Va_S^{0} in S4 V5 (space group #87) (S-rich) was studied in r²SCAN, where its energy of formation equals 4.0 eV.
Within r2SCAN+rVV10, a neutral Cd vacancy in HgCdTe2 (space group P-4m2) (Cd-rich) is found to have an energy of formation of 2.1 eV.
Vac_Rb^{0} in Br6 Ca1 La1 Rb1 (space group #163) (Rb-rich) was studied in r2SCAN+rVV10, where its energy of formation equals 5.8 eV.
Within r²SCAN, Vac_As^{0} in As2 Ca1 Ru2 (space group #139) (As-rich) is found to have an energy of formation of 4.2 eV.